(100) NiZr₄Ge surface (I422, tetragonal), film 9.7 angstroms in thickness / DFT-HSE06 / DOS within ~0.2 eV of E_F: 0.884 states/eV per atom
V₂HfO₆ (C2/m, monoclinic), vanadium-site Fe, site fraction 1/6 / DFT-HSE06 / calculated largest gap near E_F: 1.307 eV / calculated gap between the highest occupied and lowest unoccupied levels: 1.208 eV / total spin moment per cell: 9 Bohr magnetons / highest spin magnetic moment among all atomic sites: 3.924 Bohr magnetons